Calculated properties

the O-site F dopant in amorphous InGaZnO (In/Ga/Zn = 5/1/3) (per-site values, averaged) was studied in DD-PBE0 (remark: a learned potential made the glass; not checked against measurements; the sites that gave a value needn't be typical), where its reaction energy ΔE for V_O (charge 0) + ½F2 → filled site (charge +1) with EF at the conduction band minimum (negative if favourable) equals -4.40 eV and its reaction energy ΔE for V_O (charge +2) + ½F2 → filled site (charge +1) with EF at the conduction band minimum (negative if favourable) equals -4.45 eV.

Within TASK, O-vacancy defect near the interface of an amorphous HfO2 film on amorphous In3GaZn2O8 (2.1 Å deep in the a-HfO2 layer measured from interface 2, bonded to 4 Hf) (remark: one site in one model; shallow levels aren't counted; a lower structure may be missing) is found to have a stable charge state across the a-In3GaZn2O8 band gap of 2 e.

Within r2SCAN+rVV10, the reaction PH2* + H* → PH* + H2(g) (elimination from an adsorbed fragment; the group's H leaves with the other site's H, and its P atom bonds to that site) at the two atoms of one dimer (Si-PH2 and Si-H) on otherwise H-covered Si(001)-2×1 (2.36 nm² cell) (remark: not checked against measurements) is found to have an energy change of reaction, final state = separated products of 1.14 eV, a reaction energy ΔE before by-product desorption, products adsorbed of 1.08 eV and an E_des of the gaseous product of 0.06 eV.

Within binary-encounter-Bethe (BEB) theory on Hartree-Fock orbitals with an ωB97M-V threshold, gaseous GeCl3(OCH2CF3) (name: trichloro(2,2,2-trifluoroethoxy)germane) (remark: not checked against measurements) is found to have a peak electron-impact TICS of 18.0 Å² and an energy of the electron-impact ionisation cross-section maximum of 88 eV.

Within DFT (r2SCAN), W at the Σ3 (111)[1-10] symmetric tilt grain boundary (coherent twin) in fcc Cu (substituting for Cu, 3.01 solute atoms per nm²) (remark: the solute's site lies off the boundary plane) is found to have a shortest W–Cu interatomic distance of 2.53 Å, a Bader charge on the tungsten solute of 0.55 e and a normal expansion relative to the clean grain boundary of 0.10 Å.

ZrCp(NMe2)3 adsorbed on Ru(0001), with a full layer of H in fcc hollows (intact molecule, surface coverage 0.99 nm^-2) was studied in r2SCAN+rVV10 (remark: at best metastable, as a reacted form is lower in r2SCAN+rVV10), where its net charge of the adsorbed species by Bader partitioning equals 0.11 e and its work function change upon adsorption equals -0.76 eV.

the gas-phase dissociative ionization e⁻ + BBr3(PMe3) → BBr3⁺ + PMe3 + 2 e⁻ was studied in PBE0-D3(BJ)//ωB97X-D3(BJ) (remark: not checked against measurements), where its thermochemical threshold Eth(0 K) equals 11.88 eV.

Within r2SCAN+rVV10//rev-vdW-DF2, SiF3I adsorbed on the Si-terminated (10-11) surface of hexagonal MoSi2 (remark: the same calculation in rev-vdW-DF2 missed its lab check on binding energies) is found to have an adsorption Gibbs free energy ΔG_ads(T, p) at T = 200 °C and p = 10 Pa, harmonic approximation of 0.85 eV, an adsorption Gibbs free energy ΔG_ads(T, p) at T = 300 °C and p = 10 Pa, harmonic approximation of 1.09 eV and an adsorption Gibbs free energy ΔG_ads(T, p) at T = 400 °C and p = 10 Pa, harmonic approximation of 1.32 eV.

Within hybrid DFT (HSE06), a vacancy of Y in cubic Y2O3 (Ia-3) (charge +1, spin 1, on the Y site with 6 O at a mean 2.28 Å, about C1 symmetry, nucleus: O with 3 Y at 2.28 to 2.40 Å, with the most spin) (remark: the state is in doubt) is found to have a spin-up minus spin-down p occupation in the atom's PAW sphere of 0.690 electrons.

The reaction GeH4(g) + H* → GeH3* + H2(g) (exchange with a surface group; the molecule's H atom bonds to the surface group's H atom, and the rest of the molecule stays on the surface) at a surface N adatom on H-terminated GaN(0001)-(2×2) with N adatoms (surface supercell of 1.05 nm²) was studied in rev-vdW-DF2//r2SCAN+rVV10 (remark: not checked against measurements), where its activation energy from the adsorbed state equals 1.74 eV, its transition-state energy relative to the separated reactants equals 1.53 eV, its reverse barrier from an intermediate equals 2.43 eV and its overall reaction barrier, maximum energy rise from any state to a subsequent state, including product desorption equals 1.74 eV.

Within CCSD(T) with measured sublimation enthalpies and rev-vdW-DF2's formation energy of the solid, the reaction Ni(CH2CHCH2)Cp(g) + 2 SiH4(g) → NiSi2(s) + 8/5 CpH(g) + 21/5 H2(g) is found to have a heat of reaction at 298 K (ΔH) of -1.46 eV.

Within DFT (r2SCAN), Si-terminated MnP-type NiSi(001) roughened by a half-monolayer strip of its own atoms between two straight steps (cut with its top layer 0.59 Å above the next (Ni) layer, steps about 15.3 Å apart, 103 Å² surface cell) (remark: not checked against measurements; the bare face reconstructs in a wider cell) is found to have a fraction of reflected electrons with conserved in-plane wavevector of 0.42 and a share of reflected electrons that change band of 0.20.

C_{i} in hexagonal germanium oxide was studied in DD-RSH-CAM, where its C–O nearest-neighbour bond length for charge +4 equals 1.25 Å, its C–O nearest-neighbour bond length for charge +2 equals 1.09 Å and its C–O nearest-neighbour bond length for charge 0 equals 1.18 Å.

the reaction Mo((CH3)3CN)2(CH3NCH2)(N(CH3)2)* → Mo((CH3)3CN)2(N(CH3)2)* + CH3NCH2* on Mo(111) was studied in r2SCAN+rVV10//rev-vdW-DF2 (remark: the same calculation in rev-vdW-DF2 missed its lab check; the barrier may be too low, as DFT didn't follow the whole path), where its forward activation barrier from the adsorbed reactant equals 0.13 eV.

the aqueous cleavage of the Ge-O bond of GeH(GeH3)2-OH (a cluster model of germanium) by F⁻ (with 3 extra explicit water molecules and 1 M etchant, via an associative route) was studied in ωB97M-V/SMD//B3LYP-D4 (remark: this method missed its lab check; no saddle was found, so a constrained structure stands in for it), where its Gibbs free energy change at 25 °C from the separated reactants to transition state 1 (Ge-F bond-forming step) equals 64.2 kJ/mol and its Gibbs energy ΔG of the Ge–O bond-breaking transition state TS3 at 25 °C referenced to infinitely separated reactants equals 86.2 kJ/mol.

Within r2SCAN+rVV10, Hf(OMe)4 adsorbed on Co(0001), with a full layer of H in fcc hollows (intact molecule, surface coverage 1.19 nm^-2) is found to have a distortion energy of the surface on adsorption of 0.01 eV, an adsorbate deformation energy of 0.07 eV, an interaction energy of the deformed adsorbate and surface of -0.79 eV and a nonlocal correlation contribution to the adsorption energy (dispersion) of -0.60 eV.

wurtzite GaN alloyed with Sc at 41.7% of cation sites, with Sc filling contiguous (0001) planes in turn (no external stress, supercell composition Ga28Sc20N48) was studied in DFT (PBEsol), where its a lattice parameter equals 3.306 Å and its unit-cell edge c equals 5.292 Å.

The (Al_{Ga} + Vac_{O}) complex in indium gallium zinc oxide (P2/m, monoclinic) (Ga and Zn ordered in rows, charge +2, on the O site with 1 Ga at 1.94 Å and 3 In at 2.21 to 2.23 Å, atom: Al with 4 O at 1.73 to 1.81 Å, part of the defect) was studied in HSE06 ΔSCF on r2SCAN geometries (remark: such values missed their lab check, which had only other elements), where its Al 2p binding energy minus that of aluminum substituting for gallium in charge state 0 equals 0.39 eV.

A vanadium-on-magnesium substitution in magnesia (neutral charge state, spin moment 3 μB, defect density 1×10²⁰ cm⁻³) was studied in PBEsol (partly with r2SCAN force constants) + T-matrix and Boltzmann transport (remark: the same calculation in r2SCAN missed its lab check; leaves out scattering by the defect's spin or reorientation), where its lattice thermal conductivity κL at 300 K in the mass-only approximation for defect scattering equals 48.0 W/m-K and its κL (300 K, defect IFC perturbation only) equals 52.0 W/m-K.

Within hybrid DFT (HSE06), As on N's site in beta-Si3N4 (P63/m) (6h N site, neutral, As relaxed off the site) (remark: its small supercell probably lowers the symmetry) is found to have a minimum arsenic–silicon separation within the combined coordination environment of As and its starting site of 2.17 Å, a radial force constant for the shortest As–Si contact (counting Si atoms neighbouring As or its unrelaxed site) of 17.2 eV/Å², an As–Si distance for the 2nd to 3rd nearest Si atoms among the neighbors of As and of its initial site of 2.19 Å and a k_stretch(As–Si) for the 2nd–3rd nearest Si neighbouring As or its starting site of 15.9 eV/Å².

Within PBEsol ΔSCF on HSE06+D3(BJ) geometries, an O atom (bonded to 1 Si at 1.54 Å; 0.0 Å from the defect's centre; 0.7 Å into the amorphous SiO2 from the interface) at an O dangling bond (backed by one Si) (charge -1; 0.7 Å into the amorphous SiO2 from the interface) in a stack of a-SiO2/1L-MoS2 heterostructure (remark: atoms' shifts narrowly missed their lab check; one small model of the interface) is found to have an O 1s BE shift vs. the same atom without the defect of -4.47 eV, an initial-state contribution to the O 1s core-level shift relative to the same atom without the defect of -3.25 eV and a final-state term of ΔEB(O 1s) relative to the same atom in the defect-free model of -1.22 eV.

The reaction O-H* + Ru(tmm)(CO)3 → O-Ru(CO)3(tmm·H)* (Ru(tmm)(CO)3 = tricarbonyl(trimethylenemethane)ruthenium) at a full inhibitor layer of (dimethylamino)trimethylsilane (bound by SiMe3(NMe2) + H* → SiC3H9* + C2H7N; 2.7 per nm²), less one molecule per cell, on amorphous MoO3 with 4.1 OH/nm² (model of the native oxide on Mo) (supercell area of 1.46 nm²) was studied in r2SCAN+rVV10 (remark: not checked against measurements; from a constrained structure, not a true saddle; one patch of a glass that a learned potential made), where its transition-state energy relative to the separated reactants equals -0.11 eV and its change in transition-state energy due to the inhibitor (inhibited − uninhibited, most favorable site on each) equals -0.16 eV.

a pair of neutral Fe and Kr atoms in vacuum (lowest state found, classical two-body scattering using the repulsive portion of V(R), COM collision energy) was studied in scalar-relativistic LDA (remark: not checked against measurements), where its transport cross-section σtr at E = 100 eV equals 3.77 Å², its transport cross-section σtr at E = 300 eV equals 2.36 Å², its transport cross-section σtr at E = 1000 eV equals 1.29 Å² and its transport cross-section σtr at E = 3000 eV equals 0.648 Å².

A freestanding 1.05-nm-thick (110)-oriented thin film of ruthenium monoaluminide (Pm-3m, cubic) (slab of 5 atomic layers, ordered N adlayer (7.9 atoms/nm²) on the top surface) was studied in RPBE on rescaled r2SCAN geometries (remark: this method missed its lab check on elements' work functions), where its electron work function W, mean of the top and bottom sides equals 5.06 eV.

Vac_{O} in bixbyite indium sesquioxide (charge +1, spin 1/2, about C1 symmetry, nucleus: In with 5 O at 2.10 to 2.18 Å, 4.12 Å from the atom with the most spin) was studied in r2SCAN on HSE06 geometries (remark: probably depends on the cell's size; the isotropic part lacks core polarization), where its isotropic part of the ¹¹⁵In hyperfine interaction equals 393 MHz and its anisotropic ¹¹⁵In hyperfine interaction constant b (A∥ = a + 2b) equals 7.26 MHz.

Within HSE06 on r2SCAN geometries, a Ga atom (neighbours O at 1.81, 1.83, 1.89 and 1.89 Å; nearest metal Ga at 2.99 Å; 4.85 Å from the defect) at an O vacancy holding one H (charge 0; as H on metal; the missing O was bonded to 2 Ga; nearest metals Ga at 1.6 Å, Ga at 1.9 Å, Ga at 2.6 Å, In at 3.2 Å and Ga at 3.5 Å) in amorphous InGaO_x (In/Ga = 1/2) (remark: a learned potential made the glass; it may ionize in a larger cell; this form is never the stable one in HSE06) is found to have a s-orbital spin population in the atom's PAW sphere of 0.004 electrons, an on-site p spin magnetisation within the PAW radius of 0.003 electrons and a d spin density integrated over the atom's PAW sphere of 0.001 electrons.

the AbA-CaC-AbA-BaB stacking polytype of 4-layer MoSe2 (stacking written from the bottom layer up, anion sites capitalized) was studied in HSE06 on r2SCAN+rVV10 geometries (remark: not checked against measurements), where its projected weight of the lowest-energy conduction band state on layer 1 from the bottom equals 13 %, its projected weight of the lowest-energy conduction band state on layer 2 from the bottom equals 40 %, its projected weight of the lowest-energy conduction band state on layer 3 from the bottom equals 34 % and its projected weight of the lowest-energy conduction band state on layer 4 from the bottom equals 14 %.

an H interstitial defect near the Al2O3–GaN(0001) interface (depth 0.6 Å in amorphous Al2O3 from interface 1 (Ga-polar (0001) GaN/a-Al2O3), q = +1: bonded to 1 O, q = -1: bonded to 1 Al) was studied in HISS (remark: one site in one model; its depth differs with its charge; the same calculation in HSE06 missed its lab check), where its energy of the +1/-1 transition level relative to the valence-band edge of GaN equals 3.44 eV.

Within B3LYP-D4/C-PCM with no outer waters, C5H8NO2⁻(aq) (singlet; ligand, in any protonation state: L-prolinate) is found to have a N-H bond distance (most positive H) of 1.019 Å and a zero-point vibrational energy of 343.4 kJ/mol.

CHNC(CH3)NC* + O* -> CNC(CH3)NC* + OH* on Rh (111) was studied in RPBE//rev-vdW-DF2, where its activation energy relative to the separately adsorbed reactants equals 1.54 eV.

Within RPBE on r2SCAN geometries, B on Ta's site in amorphous Ta36Si14N50 (mean over sites) (remark: not checked against measurements; a learned potential made the glass; only 1 site gave a value; sites were chosen for an easy hop of the host's atom) is found to have a vacancy exchange barrier with a neighboring Ta vacancy of 0.62 eV.

An O atom (bonded to 1 In and 2 Ga; to 2 In and 2 Ga without the defect; 2.44 Å from the defect) at an O vacancy holding two H (charge +2; as one H on metal and a hydroxyl; the missing O was bonded to 1 In and 3 Ga; nearest metals Ga at 1.9 Å, Ga at 2.2 Å, Ga at 2.3 Å, In at 2.5 Å and Ga at 3.6 Å) in amorphous In-Ga oxide (In:Ga = 1:5) was studied in DFT (r2SCAN) (remark: not checked against measurements; a learned potential made the glass; without the cell's charged background, about 0.2 eV higher per unit of positive charge; with the core hole its sign may differ), where its O 1s BE shift (initial state only) vs. mean O BE of the defect-free film equals 0.86 eV and its initial-state oxygen 1s core-electron binding energy minus that of the same atom without the defect equals 0.46 eV.